Ca8As2S5 in C2/m, no spin
functional: DFT-r2SCAN
ρ: 2.79 g/cm³
energy of cohesion: 4.54 eV/atom